Q: What does SevenNet-0 (machine-learned potential) give for Ag4Ba2SrCaBi4 (C2/m)?
A: The bulk modulus K is 33 GPa.

Task: estimate the SevenNet-0 (machine-learned potential) result for Ta₄CdC₂As (P-6m2, no. 187).
Answer: volume per atom 15.3 Å³ per atom

Q: What does HSE give for Sr3HfMn2O9 (P-3m1)?
A: The calculated band gap is 3.14 eV.

Q: What does AM05 give for MnRh2In (P4/mmm) (-1% biaxial strain in the (001) plane)?
A: The net magnetic moment μ is 1.10 Bohr magnetons per atom.

Q: What does r2SCAN+D3(BJ) give for AgSe2O5 (C2/c)?
A: The lattice parameter a is 12.31 Å, the b-axis lattice constant is 5.577 Å, the lattice parameter c is 7.439 Å, the calculated density is 4.797 g/cm³, the average nearest-neighbor distance ⟨d_NN⟩ is 1.754 Å and the conventional unit cell angle β is 110.4 deg.

Q: What does GGA-PBEsol give for Ru₃CuGa₄ intermetallic (R-3m, no. 166) (at 8 GPa)?
A: The volume per atom is 12.9 Å³ per atom.

Q: What does GGA-PBEsol give for SrBiFeZrO6 (R3) (remark: not the ground state)?
A: The G_Hill is 56.54 GPa, the Young's modulus (Voigt–Reuss–Hill average) is 148.1 GPa, the C11 is 239.8 GPa, the C12 is 127.3 GPa, the C13 is 72.24 GPa and the C33 is 174.5 GPa.

Q: What does SevenNet-0 (machine-learned potential) give for La2Ag3Au (Pmm2)?
A: The lowest optical-branch frequency at the BZ center (negative for an imaginary mode) is 37.04 cm-1.